| formula | case | functional | remark | magnitude of the vacuum-level offset between the two faces [eV] |
|---|---|---|---|---|
| free-standing (010) slab of monoclinic (P21/c) Hf0.5Zr0.5O2 with 6 cation layers | Hf/Zr in alternate layers, double-sided adsorption, 2 HF per side, cell area 27 Å² | r2SCAN on r2SCAN+rVV10 geometries | not checked against measurements; sensitive to the arrangement of H | 0.01 |
| a free-standing (001) film of 6 cation layers cut from tetragonal (P42/nmc) ZrO2 | indexed on a 3.6 × 3.6 × 5.2 Å cell, with 3 H2O taken up on each face per 26 Å² cell | r2SCAN on r2SCAN+rVV10 geometries | not checked against measurements; the film left that phase as it relaxed, and what it became depends on the search; some molecules are loosely bound and turn easily; sensitive to the arrangement of H | 0.20 |
| Pbcn HfO2 (111) slab in vacuum (5 cation layers) | indexed in a 4.9 × 5.7 × 5.2 Å basis, double-sided H2O adsorption, 2 per side per 48 Å² cell | LDA on r2SCAN+rVV10 geometries | not checked against measurements; sensitive to the arrangement of H | 0.00 |